formula & space group & theory & remark & E_form [eV/atom] \\
\hline
CaZrSiGeO7 & P1 & vdW-DF2 & doubtful: it includes the strain energy of another functional's geometry & -3.02 \\